MnMg2O3 [C2/m, monoclinic], Li atom occupying a Mg lattice site, 1 in 8 by AM05 => total spin magnetic moment of the cell 0.990 μ_B, maximum site-projected spin moment 4.405 μ_B
platinous sulfide [P42/m, tetragonal], Co atom occupying a Pt lattice site (site 3 of 3), 12.5% Co by BLYP => total spin magnetic moment of the cell 0.993 μ_B, maximum site-projected spin moment 1.026 μ_B
β-gallium sesquiselenide [Cc, monoclinic], Co atom occupying a Ga lattice site (site 2 of 2), 1 in 12 by LDA (remark: doubtful: the moment doesn't fit the electron count, so bands are partly filled on this k-mesh) => total spin magnetic moment of the cell 2.596 μ_B, maximum site-projected spin moment 1.962 μ_B
macedonite (lead titanium oxide), Sb atom occupying a Ti lattice site, 1 in 8 by PBEsol (remark: doubtful) => total spin magnetic moment of the cell 0.110 μ_B, maximum site-projected spin moment 0.023 μ_B